LiTl$_2$Os$_3$O$_{12}$ in R-3m | r2SCAN meta-GGA | formation energy -1.10 eV/atom
Mn$_3$Fe$_2$ in R-3m | r2SCAN meta-GGA | Fe-site V$_{zz}$ 0.23 ×10²¹ V/m² | quadrupole asymmetry parameter for iron 0.00
C$_{12}$H$_{24}$Br$_2$N$_6$S$_3$Zn in R3 | r²SCAN+rVV10 shifted to the HSE06 gap | photon energy at which the direct absorption coefficient reaches 1 μm⁻¹ 5.33 eV | theoretical absorption onset relative to the band gap 0.00 eV | photon energy at which the direct absorption coefficient reaches 10 μm⁻¹ 5.40 eV | absorption coefficient at 589 nm from direct transitions 0.00 per μm | η$_{max}$ of an ideal 0.5 μm thick solar cell (direct transitions only) 0.0 %
RuOF$_2$ in Pca2$_1$ | r²SCAN+rVV10 shifted to the HSE06 gap | refractive index n along [100] at λ = 589 nm 3.14 | refractive index n$_b$ at 589 nm 3.07 | refractive index at 589 nm for light polarized along c 3.34
Ca$_2$YAg$_2$ in P4/mbm | r2SCAN meta-GGA | Ca-site V$_{zz}$ -1.41 ×10²¹ V/m² | quadrupole asymmetry parameter for calcium 0.73 | magnitude of C$_Q$(Ca) 1.39 MHz | highest NQR transition frequency for Ca 0.281 MHz | Y-site V$_{zz}$ 2.27 ×10²¹ V/m² | quadrupole asymmetry parameter for yttrium 0.00
Hf6NbSn2 in P-62m | r2SCAN meta-GGA | modulus of rigidity (G) 51.0 GPa | elastic modulus 133 GPa | Poisson's ratio (μ) 0.30 | ρ 11.7 g/cm^3 | bulk modulus 110 GPa | A$_U$ 1.2
CeBi2Cu2O4S2 in I4/mmm | r2SCAN meta-GGA | ⟨q$_{Bader}$⟩(Ce) 2.37 e | ⟨q$_{Bader}$⟩(Bi) 1.85 e | ⟨q$_{Bader}$⟩(Cu) 0.50 e | ⟨q$_{Bader}$⟩(O) -1.26 e | ⟨q$_{Bader}$⟩(S) -1.02 e
LuPdZn in P-62m | r2SCAN meta-GGA | Lu-site V$_{zz}$ 3.05 ×10²¹ V/m² | quadrupole asymmetry parameter for lutetium 0.37 | magnitude of C$_Q$(Lu) 257 MHz | highest NQR transition frequency for Lu 54.4 MHz | Zn-site V$_{zz}$ -0.94 ×10²¹ V/m² | quadrupole asymmetry parameter for zinc 0.89
SrTeO$_3$ in Pnma | r2SCAN meta-GGA | conduction-band effective mass 1.60 m_0
Ag$_6$SbAsS$_6$ in R3 | HSE06 hybrid DFT | theoretical band gap 1.79 eV
CaLa$_3$Mg in C2/m | r2SCAN meta-GGA | elastic stiffness C44 16.5 GPa | elastic stiffness C55 18.4 GPa | elastic stiffness C66 21.2 GPa | elastic stiffness C15 5.9 GPa | elastic stiffness C25 -5.4 GPa | elastic stiffness C35 -2.9 GPa
YMgPt$_2$Ga$_4$ in Amm2 | r2SCAN meta-GGA | ε$_1$ at 633 nm -0.48 | optical dielectric constant (imaginary part, 633 nm) 20
IrPtCuAl in F-43m | r2SCAN meta-GGA | bulk modulus B 236 GPa
Ba2Pd6SiP in R-3m | r2SCAN meta-GGA | interband contribution to ε$_2$ at 3 eV 11 | interband contribution to ε$_2$ at 5 eV 5.0
La$_2$Ir$_5$B$_2$ in R-3m | r2SCAN meta-GGA | number of electrons in occupied 5d states per La atom 2.2 | centre of gravity of the occupied La 5d states with respect to the Fermi energy -2.97 eV | number of electrons in occupied 4f states per La atom 0.3 | centre of gravity of the occupied La 4f states with respect to the Fermi energy -1.97 eV | number of electrons in occupied 5d states per Ir atom 7.9 | centre of gravity of the occupied Ir 5d states with respect to the Fermi energy -3.02 eV
BiPaS$_4$ in P2/m | r²SCAN+rVV10 | in-plane electron effective mass 1.8 m_0 | electron effective mass m$_n$* (density of states) 6.1 m_0 | N$_c$ at room temperature 3.8e+20 cm^-3 | energy distance from the lowest conduction band to the next 0.08 eV | valence-band hole effective mass 0.88 m_0 | m$_h$* (∥ layers) 0.63 m_0